First-principles data

Compound	Symmetry	Case	Method	Remark	ω_max(Γ) [1/cm]	experiment
rock salt thorium nitride	Fm3̄m	-	DFT (PBEsol)	without LO-TO splitting	371	-
CuAu-type copper indium ditelluride	-	-	r2SCAN meta-GGA	without LO-TO splitting	178	-
NiMo3Se8	R-3	-	MACE-MPA-0 (machine-learned potential)	without LO-TO splitting	174	-
NbRh₂	P6₃/mmc	-	SevenNet-0 (machine-learned potential)	without LO-TO splitting	165	-
monoclinic zinc tungsten oxide	-	-1% uniaxial strain along [010]	HSE06 hybrid DFT	without LO-TO splitting	929	unstrained ZnWO4 (wolframite, P2/c): highest zone-centre phonon = 906.9 cm⁻¹ (298 K, highest Raman-active mode, Ag; infrared modes not listed, Raman spectroscopy)
Ca₄LaB₃O₁₀	Cm	at 7.5 GPa	DFT (PBEsol)	without LO-TO splitting	1360	-
HP-bismuth sesquioxide	P31c	+1.6% biaxial strain in the (10-10) plane	r2SCAN meta-GGA	without LO-TO splitting	570	-
CdZn₃Hg₂S₅Se	Cm	+3.6% biaxial strain in the (001) plane	PET-MAD-S 1.6+D3(BJ) (machine-learned potential)	without LO-TO splitting	311	-
Sc₄Se₃SCl₄	Fmm2	-2% biaxial strain in the (001) plane	HSE06+D3(BJ)	without LO-TO splitting	354	-
Sn₂Si₃	R3̄m	-	r2SCAN meta-GGA	without LO-TO splitting	478	-
Hf3Rh	Fm-3m	-	DFT-LDA	without LO-TO splitting	136	-
CsScS2O8	P-3m1	-	DFT-LDA	without LO-TO splitting	1291	-
BaWAs3	C2/m	at 3 GPa	r2SCAN meta-GGA	without LO-TO splitting	299	-
BaAu₂Ga₂	I4/mmm	-	DFT (PBEsol)	without LO-TO splitting	166	-
Hf₅Ta	P6̄2m	-	r2SCAN meta-GGA	without LO-TO splitting	161	-
CsScCdF6	P312	-	PET-MAD-S 1.6 (machine-learned potential)	without LO-TO splitting	482	-